At the TM level, Al₄CdSb₄Se (Cm, #8) shows an atomic volume of 28.8 Å^3/atom. According to GGA-PBEsol, the (100) surface of CuRh₂W (I4/mmm, #139) (t_film = 5.8 Å) has an E_surf of 3.01 J/m^2. According to HSE, a neutral S interstitial (Sᵢ) in Zn₆S₅Se (Pm, #6) (periodic cell with 24 atoms) has a maximum atomic displacement in the host lattice of 1.261 Å. According to HISS, the (111) surface of Rh₆Ti₂B (Fm3̄m, #225) (t_film = 9.0 Å) (remark: doubtful: it includes the strain energy of another functional's geometry) has an E_surf of 2.60 J/m^2. According to GGA-PBEsol, GaVO₃ (Cmcm, #63) (remark: not the ground state) has a bulk modulus of 206 GPa. According to GGA-PBEsol, the (112̄0) surface of Ni₅PdCo (R3m, #160) (t_film = 5.0 Å) has a calculated Eg of 0.00 eV. At the TASK level, Ag-site Bi (Bi_Ag) in chalcopyrite AGS (site fraction 1/8) shows a calculated max. energy gap near EF of 1.372 eV and a calculated HOMO-LUMO gap of 0.697 eV. In experiments on undoped AgGaS2 (I-42d), the band gap is 2.7 eV. At the r²SCAN level, InZn₃Eu₂ (Cm, #8) shows a calculated Eg of 0.00 eV. According to DFT-LDA, Sb substituting for Pt in fluorite-type PtSn2 (Fm-3m) (1 in 8) (remark: doubtful: it includes the strain energy of another functional's geometry) has a substitution energy E_sub of 2.86 eV. According to r²SCAN, Mn₂HfMg₃N₆ (C2/m, #12) (remark: not the ground state) has a crystal density of 6.290 g/cm^3, an avg. NN distance rNN of 2.076 Å, a cell length a of 5.205 Å, a b-axis length of 9.026 Å, a lattice parameter c of 5.293 Å and a lattice angle β of the conventional cell of 109.0 deg. At the r²SCAN+SOC level, a neutral Sb monovacancy (V_Sb) (site 1 of 6) in GaInSb₂ (Pm, #6) (24-atom supercell, referenced to the pure elements) shows a formation energy E_f of 2.57 eV. According to DD-PBE0, Cs₃TeO₄F (P4̄3m, #215) has a calculated Eg of 7.34 eV. According to r²SCAN+D3(BJ), a 2D form of Mg₂SeI₂ (P3̄m1, #164) (number of layers: 2) has an ionization potential (IP) of 6.43 eV. According to r²SCAN, the (100) surface of TiMo (Pmmn) (6.6 Å film) has an electronic density of states near the Fermi level (within about 0.2 eV) of 1.362 states/eV per atom. At the GGA-PBEsol level, FeTaTi₂ (P4/mmm, #123) (remark: without LO-TO splitting) shows a highest-frequency Γ mode without LO–TO splitting of 304 1/cm. According to SCAN+rVV10, CdLiCsO₂ (P1̄, #2) (remark: doubtful) has a hole conductivity effective mass (directional harmonic mean) of 2.598 m₀. According to HSE, Ni₆RhW (I4/mmm, #139) has an electronic density of states near the Fermi level (within about 0.2 eV) of 0.357 states/eV per atom, a spin polarization P close to the Fermi level of -13.11 % and a maximum local spin moment of 0.962 μ_B. At the HSE level, neutral Pd on the Mg site (Pd_Mg) in Pd₃ScMg₂ (P4/mmm, #123) (24-atom supercell, referenced to the pure elements) (remark: doubtful: it includes the strain energy of another functional's geometry) shows a formation energy E_f of 0.40 eV. At the r²SCAN level, calcium fluoride hydride (F4̄3m, #216) shows a median optical transition energy E_med of 9.300 eV and an energy of mixing ΔE_mix (reference states: CaF₂ and CaH₂, both in space group Fm3̄m) of 10.33 meV per atom. According to GGA-PBEsol, P-site S (S_P) in Co₂YSiP (I4mm, #107) (site fraction 1/5) has a cell length a of 3.804 Å, a lattice parameter c of 9.477 Å, a mean dopant-site bond length (CN = 5) of 2.260 Å and an atomic volume change ΔΩ/Ω0 of 0.206 %. According to SCAN+rVV10, the (10-11) surface of Ag4Sn2Se5 (R-3m) (7.2 Å film) has a work function φ of 5.34 eV. According to r²SCAN, Ge-site Ga (Ga_Ge) (site 5 of 8) in Sn₃Ge₈Si₃ (Cm, #8) (site fraction 1/16) has an electronic density of states near the Fermi level (within about 0.4 eV) of 0.123 states/eV per atom. According to GGA-PBEsol, S-site Se (Se_S) (site 2 of 3) in wurtz-stannite CdAg₂GeS₄ (site fraction 1/16) has a substitution energy E_sub of 0.26 eV. At the HISS level, neutral Se on the Zr site (Se_Zr) in In₃TiZr₃Se₈ (R3̄m, #166) (periodic cell with 30 atoms) shows an electronic density of states near the Fermi level (within about 0.4 eV) of 0.258 states/eV per atom.